DFT results

* Ag7Ge (Fm-3m): PBEsol volume 16.7 Å³ per atom
* ordered Cr2FeAl0.5Ga0.5 (Pmmn): PBEsol volume 11.3 Å³ per atom
* PtCoNi2Si8 (R-3m), under an applied pressure of 6 GPa: PET-OMat-S (machine-learned potential) volume 13.4 Å³ per atom
* Y2PbSi (Amm2): optB86b-vdW volume 25.1 Å³ per atom